| compound | symmetry | system | method | remark | result |
|---|---|---|---|---|---|
| CsGaOSe | Pmm2 | at 2 GPa | PBEsol | - | volume 24 Å³ per atom |
| Mg5HgSe5Te | P3m1 | - | PET-OMat-S (machine-learned potential) | without LO-TO splitting | highest zone-center phonon 306 cm⁻¹ |
| ordered Al1.5Ga0.5Se3 | R3 | - | PBE | - | lowest optical phonon at the zone centre (negative if imaginary) 79.08 cm⁻¹ |
| VReS4 | - | atomically thin sheet, fixed MoReS4 cell | PBEsol | - | electron affinity 4.7 eV |
| InGaO3 | R32 | -1.5% (0001) biaxial strain | PBE | - | electron effective mass 0.17 electron masses |
| Rb2Ge2Cl3Br3 | P-4m2 | - | LDA | without LO-TO splitting | highest zone-center phonon 214 cm⁻¹ |
| Co6AgNi | P-6m2 | - | revTPSS | doubtful: it includes the strain energy of another functional's geometry | formation energy 0.2 eV per atom |
| Pt3Cu5 | P2/m | - | EAM (force field) | without LO-TO splitting | highest zone-center phonon 259 cm⁻¹ |
| Li2BeCrO4 | C2221 | - | PBE+U | - | largest spin moment on one atom 2.000 μB |
| ordered Ga0.5Al0.5N | P3m1 | +3% axial strain along [0001] at fixed cross-section | PBEsol | - | mean distance to the nearest neighbour 1.929 Å; shortest distance from N to its first shell of neighbours 1.918 Å; longest distance from N to its first shell of neighbours 1.997 Å |
| LiScMn2O4 | P4/mmm | on the lattice of LiScFe2O4 | PBE | - | magnetic moment 0.8 μB per atom |
| LiIrAu | Imma | [100] axis strained uniaxially by -3.6% | PBEsol | - | volume 17 Å³ per atom |
| AlAgCu2 | P-3m1 | - | WC | - | volume 14 Å³ per atom |
| ordered Cd0.5Zn0.5S | P3m1 | - | PBEsol | - | lowest optical phonon at the zone centre (negative if imaginary) 49.43 cm⁻¹; mean electronic relative permittivity 6.185; long-wavelength refractive index (mean over directions) 2.487 |
| Ni7Si4 | P-6m2 | +1.5% (0001) biaxial strain | PET-OMat-S (machine-learned potential) | - | volume 12 Å³ per atom |
| Pb2SSe | P-3m1 | - | PBEsol | - | electron effective mass 0.23 electron masses |
| WZrSi2O8 | Pm | - | PBE | - | mean distance from the Zr site to its 6 nearest neighbours 2.118 Å |
| TaReS2Te2 | Imm2 | -1.5% (010) biaxial strain | r²SCAN | - | density of states within about 0.4 eV of the Fermi level 0.439 states/eV per atom; energy relative to the unstrained cell 3.809 meV/atom; mean in-plane stress, positive in tension -1.732 GPa |
| ordered Ge1.5Si1.5N4 | R3 | [0001] axis strained uniaxially by -0.5% | PBE | doubtful | hole mass (harmonic mean over directions) 1.450 m_e |
| Cd5S3SeTe | Imm2 | at 4 GPa | vdW-DF | - | volume 28 Å³ per atom |
| Hf3CN | R-3 | - | PET-OMat-S (machine-learned potential) | without LO-TO splitting | highest zone-center phonon 597 cm⁻¹ |
| CuPt-ordered Ga0.5Al0.5As | R3m | [0001] axis strained uniaxially by +3.6% | PET-OMAD-S (machine-learned potential) | - | volume 23 Å³ per atom |
| Ba7CaZr8O24 | Pm-3m | - | rigid-ion Morse (force field) | - | bulk modulus 181 GPa |
| MnFePt6 | P4/mmm | - | PET-OMat-S (machine-learned potential) | - | volume 15 Å³ per atom |
| BaSb2Cr2O8 | R-3 | - | PBE+U | - | formation energy -2.1 eV per atom |
| InGaAlN3 | P3m1 | - | PBEsol | - | lattice constant a 3.259 Å; lattice constant c 8.082 Å; density 5.665 g/cm³; mean distance to the nearest neighbour 1.949 Å; shortest distance from Ga to its first shell of neighbours 1.952 Å; longest distance from Ga to its first shell of neighbours 1.985 Å |
| W2TiVO8 | Immm | +1.2% (001) biaxial strain | PBE | not the ground state; doubtful | density of states within about 0.4 eV of the Fermi level 0.388 states/eV per atom; largest spin moment on one atom 1.381 μB; energy relative to the unstrained cell 5.476 meV/atom |
| Pb3SnS2Te2 | P4/mmm | - | PET-OMat-S (machine-learned potential) | - | elastic constant C44 12.24 GPa; Poisson's ratio (Hill average) 0.297; longitudinal speed of sound in a polycrystal 3.295 km/s; transverse speed of sound in a polycrystal 1.769 km/s; elastic Debye temperature 187.1 K |
| Fe2Ge3 | P-4c2 | fixed Ru2Ge3 cell | r²SCAN | - | mean distance to the nearest neighbour 2.424 Å; mean distance from the Fe site to its first shell of neighbours 2.521 Å |
| ordered Cd0.5Zn0.5Se | P3m1 | - | PBE+D3 | - | elastic constant C33 102.7 GPa; elastic constant C44 15.47 GPa |
| NbMoS2Se2 | P-6m2 | - | PET-OMat-S (machine-learned potential) | doubtful: it includes the strain energy of another functional's geometry | formation energy -0.8 eV per atom |
| Ga6AlP2As5 | Cm | [100] axis strained uniaxially by +1% | HSE06@PBE | doubtful: the k-mesh, or the interpolation on it, may be too coarse | calculated band gap 1.4 eV |